With r2SCAN, we obtain for PtInGe (C2/m) an absorption of a small sphere in water (400 to 700 nm) of 13 μm²/μm³ and an absorption of a small sphere in water (700 to 1350 nm) of 5.1 μm²/μm³.
With r2SCAN, we obtain for La5NiIn2 (Pbam) a resistivity times mean free path along worst axis of 36.3 ×10⁻¹⁶ Ω m².
Calculations on the lanthanum tungsten oxide La$_6$WO$_{12}$ (R$\bar{3}$, rhombohedral) with r2SCAN shifted to the HSE06 gap yield an onset of direct absorption at 1 per μm of 4.65 eV, a theoretical onset above band gap of 0.06 eV, an onset of direct absorption at 10 per μm of 4.94 eV, a direct absorption at 589 nm of 0.00 per μm and an efficiency of an ideal solar cell 0.5 μm thick by direct absorption of 0.0 %.
With r2SCAN+rVV10, we obtain for C$_{10}$H$_4$F$_4$O$_2$ (P$\bar{1}$, triclinic) a volume of 11.1 Å³/atom.
With r2SCAN, we obtain for the vanadium chromium gallium nitride VCrGaN (P$\bar{3}$m1, trigonal) a states at the Fermi level per eV per atom of its element (V 3d) of 1.04, a states at the Fermi level per eV per atom of its element (Cr 3d) of 0.99, a states at the Fermi level per eV per atom of its element (Ga 4s) of 0.028, a states at the Fermi level per eV per atom of its element (Ga 4p) of 0.14 and a states at the Fermi level per eV per atom of its element (N 2p) of 0.096.
Calculations on the La-Al-Sn compound La$_9$AlSn$_2$ (P4/mmm, tetragonal) with r2SCAN yield a net moment of 0.14 μB/atom.
With r2SCAN+rVV10, we obtain for the cesium rubidium iridium bromide Cs$_2$RbIrBr$_6$ (Fm$\bar{3}$m, cubic) a mean electron mass of 0.73 m_e.
With r2SCAN+rVV10, we obtain for the rubidium protactinium tin telluride Rb$_2$PaSnTe$_4$ (P2/m, monoclinic) a nearest neighbours (Pa–Te) of 3.06 Å, a nearest neighbours (Sn–Te) of 3.18 Å and a nearest neighbours (Rb–Te) of 3.59 Å.
Calculations on the thallium calcium thorium selenide Tl$_2$CaThSe$_4$ (P2/m, monoclinic) with r2SCAN+rVV10 yield an electron mass (along b) of 0.73 m_e, an electron mass (at 4° from [101]) of 2.0 m_e and an electron mass (at 9° from [10−1]) of 5.9 m_e.
With r2SCAN, we obtain for GdTiSbO$_6$ (P312, trigonal) a field gradient Vzz (O) of 6.23 ×10²¹ V/m², a field gradient's asymmetry (O) of 0.51, a quadrupole coupling size (O) of 3.86 MHz and a highest NQR line (O) of 1.11 MHz.
With r2SCAN shifted to the HSE06 gap, we obtain for BiTa2O6F (Imma) a refractive index at long wavelengths of 2.15, an electronic permittivity of 4.62, a refractive index at 589 nm of 2.22, a birefringence at long wavelengths of 0.049, a birefringence at 589 nm of 0.053 and a Abbe number of 23.
Calculations on ordered In$_{1.5}$Ga$_{0.5}$Br$_3$ (Cmc2$_1$, orthorhombic) with r2SCAN+rVV10 yield an energy above hull of 47 meV/atom, a cohesive energy of 2.78 eV/atom and a density of 4.25 g/cm³.
With r2SCAN, we obtain for the Y-Co-Cu compound YCo$_2$Cu (R3m, rhombohedral) a mean Bader basin volume (Y) of 16.1 Å³, a mean Bader basin volume (Co) of 16.4 Å³ and a mean Bader basin volume (Cu) of 16.9 Å³.
Calculations on SrMg2GaSi (I4mm) with r2SCAN yield a colour CIELAB (L*) of 78, a colour CIELAB (a*) of 1, a colour CIELAB (b*) of 7 and a colour CIELAB (C*) of 7.
With r2SCAN+U shifted to the HSE06 gap, we obtain for ZnNiVO(PO4)2 (Pnma) a refractive index at 589 nm (along a) of 1.86, a refractive index at 589 nm (along b) of 1.81 and a refractive index at 589 nm (along c) of 1.89.
With r2SCAN+rVV10, we obtain for K3NpS4 (P2/c) a hole mass (along c) of 2.9 m_e and a hole mass (along b) of 44 m_e.